Simulation summary

Calculations on an O atom (neighbours Ga at 1.88 Å (which has 4 O), Ga at 1.89 Å (4 O), Ga at 2.01 Å (4 O); 2.16 Å from the defect) at an O vacancy holding one H (charge +1; as H on metal; the missing O was bonded to 2 In and 2 Ga; nearest metals Ga at 1.8 Å, In at 2.1 Å, Ga at 2.3 Å, In at 2.5 Å and In at 3.6 Å) in amorphous InGaZnO4 (cooled at 270 K/ps) with LAK on r2SCAN geometries (remark: such values missed their lab check; a learned potential made the glass) yield a ¹⁷O quadrupole coupling C_Q (eQV_zz/h) of 5.40 MHz and a ηQ of 0.41.